First-principles data

Formula & System & Functional & Remark & Bond length Sn-Br [Å] & Shortest bond length Sn-O (to the surface) [Å] & Longest bond length Sn-O (to the surface) [Å] & Height above the adsorbate-free surface's top heavy atom [Å] \\
\hline
amorphous SiO$_{2}$ with 4.1 OH groups/nm² & Sn atom (in Br2Sn; bonded to 2 Br, and to 2 O of the surface) of the adsorbed product of the step O-H* + O-SnBr3* → (O)2SnBr2* + HBr (earlier: SnBr4 binds at O-H and loses Br as HBr), at a coverage of 0.69/nm² & r2SCAN+rVV10 & one small patch, and a learned potential made the glass; the surface is metastable, as it has a lower form; the product may have lower forms & 2.43 & 1.95 & 1.97 & 0.9 \\